Simulation summary

| compound | system | theory | remark | result |
|---|---|---|---|---|
| N2O* on Ru(0001) bearing 1.9 pre-adsorbed 1,3-cyclohexadiene (chd) molecules per nm² | 1.59 nm² cell, chd: 1,3-cyclohexadiene | optB88-vdW//rev-vdW-DF2 | the same calculation in rev-vdW-DF2 missed its lab check on clean surfaces | adsorbate binding energy (negative = attractive) -1.53 eV |
| HCl on NiSi2(111) with Si termination and an Cl precoverage of 8.7 per nm² | cell cross-section 1.15 nm^2 | RPBE//rev-vdW-DF2 | the same calculation in rev-vdW-DF2 missed its lab check on clean surfaces; the surface itself rearranges | adsorbate binding energy (negative = attractive) 0.05 eV; change in adsorption energy relative to the clean surface (positive = weaker binding) 0.03 eV |
| ZnEt2 adsorbed on bare monoclinic WO3(001) | molecular adsorbate, areal density 0.92 nm⁻² | rev-vdW-DF2//r2SCAN+rVV10 | not checked against measurements; the gap nearly closes, so it's sensitive to the cell and method; at best metastable, as a reacted form is lower in r2SCAN+rVV10 | electronic adsorption energy ΔE_ads, exothermic negative -0.78 eV |
| Zr(NMe2)4 adsorbed on a free monolayer of h-BN | molecular adsorbate, areal density 0.74 nm⁻² | ωB97M-V//r2SCAN+rVV10 | not checked against measurements | electronic adsorption energy ΔE_ads, exothermic negative -0.84 eV |
| OH adsorbed on hydroxylated α-Al2O3(1-102), with 4.1 terminal OH and 4.1 bridging OH per nm² | molecular adsorbate, areal density 0.82 nm⁻² | ωB97M-V//r2SCAN+rVV10 | not checked against measurements; a bond of the surface opens | electronic adsorption energy ΔE_ads, exothermic negative -1.68 eV |
| CoCp(CO)2 adsorbed on Si(111), with one CH3 on each top Si atom | molecular adsorbate, areal density 0.87 nm⁻² | HSE06-D3//r2SCAN+rVV10 | not checked against measurements | electronic adsorption energy ΔE_ads, exothermic negative -0.43 eV |
| Ni(CH2CHCH2)2 adsorbed on Ni-terminated δ-Ni2Si(100) (axes b < a < c) precovered with 22.9 Ni per nm² | 1.05 nm² cell | r2SCAN+rVV10//rev-vdW-DF2 | the same calculation in rev-vdW-DF2 missed its lab check on clean surfaces; may include the slab's own magnetism; close to its periodic image, so may depend on the cell's size; an adsorbed state may be short-lived | adsorbate binding energy (negative = attractive) -3.77 eV; change in adsorption energy relative to the clean surface (positive = weaker binding) -0.40 eV |
| RuCl4 adsorbed on CsCl-type RuSi(110), Ru/Si termination, H precoverage 12.3 nm⁻² | cell cross-section 0.97 nm^2 | r2SCAN+rVV10//rev-vdW-DF2 | the same calculation in rev-vdW-DF2 missed its lab check on clean surfaces; the surface itself rearranges; the layer rearranges into a higher form than its reference, and a lower one may exist; may be bound too weakly, as this method favours another spin | adsorbate binding energy (negative = attractive) -2.14 eV; change in adsorption energy relative to the clean surface (positive = weaker binding) 2.46 eV |
| octafluorocyclobutane adsorbed on fluorinated monoclinic ZrO2(-111), with 18.0 F per nm² | molecular adsorbate, areal density 0.75 nm⁻² | RPBE-D3//r2SCAN+rVV10 | not checked against measurements; the surface is metastable, as it has a lower form | electronic adsorption energy ΔE_ads, exothermic negative -0.13 eV |
| NH3 adsorbed on Sc/Si-terminated ScSi(010) (axes c < a < b) | - | RPBE//rev-vdW-DF2 | the same calculation in rev-vdW-DF2 missed its lab check | adsorbate binding energy (negative = attractive) -0.64 eV |
| adsorbed TiI4 on the Si-terminated (111) surface of C54-phase TiSi2 at a CH3 precoverage of 8.8 nm⁻² | cell cross-section 1.36 nm^2 | rev-vdW-DF2 | this method missed its lab check on clean surfaces; the surface itself rearranges; may include a further rebuilding of the surface | adsorbate binding energy (negative = attractive) -0.61 eV |
| SiHCl3 adsorbed on Si-terminated CoSi2(111) precovered with 2.7 Me-amd per nm² | 1.49 nm² cell, Me-amd: N,N'-dimethylacetamidinate | r2SCAN+rVV10//rev-vdW-DF2 | the same calculation in rev-vdW-DF2 missed its lab check on clean surfaces; the layer has a lower arrangement that the search missed | adsorbate binding energy (negative = attractive) -0.45 eV |
| SiH3Cl on Si-terminated TaSi2(10-12) with 3.9 preadsorbed N(CH3)2 per nm² | cell cross-section 1.53 nm^2 | rev-vdW-DF2 | this method missed its lab check on clean surfaces; a pose with a barely broken bond is lower; an adsorbed state may be short-lived | adsorbate binding energy (negative = attractive) -0.32 eV |
| Ni(EtCp)2 adsorbed on Al/Ni-terminated NiAl(110) precovered with 11.0 H per nm² | 1.64 nm² cell | rev-vdW-DF2 | this method missed its lab check on clean surfaces | adsorbate binding energy (negative = attractive) -0.91 eV; change in adsorption energy relative to the clean surface (positive = weaker binding) 0.13 eV |
| N2H4 on acac-precovered Ir(111) (1.9 acac/nm²) | 1.61 nm² cell, acac: acetylacetonate | rev-vdW-DF2 | this method missed its lab check on clean surfaces | adsorbate binding energy (negative = attractive) -1.59 eV |
| SiH2(NHtBu)2 adsorbed on bare Ta(110) | molecular adsorbate, areal density 0.81 nm⁻² | vdW-DF2 | the same calculation in r2SCAN+rVV10 missed its lab check; at best metastable, as a reacted form is lower in r2SCAN+rVV10 | electronic adsorption energy ΔE_ads, exothermic negative -1.62 eV |